Simulation summary

r2SCAN+U+rVV10 run on PbMnO(BO3) in Pnma finished: enthalpy of formation = -2.1 eV per atom
DFT-r2SCAN run on K3NiO2 in P42/mnm finished: enthalpy of formation = -1.2 eV per atom
r2SCAN+D4 run on SOCl2 (thionyl chloride) in P21/c finished: enthalpy of formation = -0.7 eV per atom
DFT-r2SCAN run on Na2ZnTiO4 in C2221 finished: enthalpy of formation = -2.4 eV per atom
DFT-r2SCAN run on Ti3SbH3 in Pm-3n finished: enthalpy of formation = -0.5 eV per atom
r2SCAN+rVV10 run on Sr2GaTaO6 (strontium gallium tantalate) in C2/m finished: enthalpy of formation = -3.1 eV per atom
vdW-DF-cx run on Ba2LaN2 in P-3m1 finished: enthalpy of formation = -0.9 eV per atom
r2SCAN+rVV10 run on Cs2Tl5SbF10 in P4mm finished: enthalpy of formation = -2.3 eV per atom
DFT-r2SCAN run on cubic perovskite strontium lithium hydride finished: enthalpy of formation = -0.6 eV per atom
r2SCAN+U run on Ba2CuCrO6 in P2 finished: enthalpy of formation = -2.1 eV per atom
DFT-r2SCAN run on Nb3B4 in Immm finished: enthalpy of formation = -0.8 eV per atom
DFT-r2SCAN run on Zr2TiGeO8 in I-42m finished: enthalpy of formation = -3.1 eV per atom